formula; space group; method; result
Mg2Pd4InSn; R-3m; r²SCAN; "average Bader volume per Mg atom 5.6 Å3; average Bader volume per Pd atom 21.5 Å3; average Bader volume per In atom 17.5 Å3; average Bader volume per Sn atom 18.8 Å3"
Cu2Sn3; R-3c; r²SCAN; "average Bader volume per Cu atom 15.4 Å3; average Bader volume per Sn atom 24.8 Å3"
BiGaO3; Pmc21; r²SCAN; "average Bader volume per Bi atom 18.4 Å3; average Bader volume per Ga atom 7.8 Å3; average Bader volume per O atom 12.7 Å3"
NaLiGeSe3; Cmcm; r2SCAN+rVV10; "average Bader volume per Na atom 10.2 Å3; average Bader volume per Li atom 3.9 Å3; average Bader volume per Ge atom 15.2 Å3; average Bader volume per Se atom 36.8 Å3"